Computed values

compound; space group; system; method; density of states within about 0.2 eV of the Fermi level [states/eV per atom]
TiRuPt2Si5; No. 156; +0.75% uniaxial strain along [0001]; HLE17; 0.405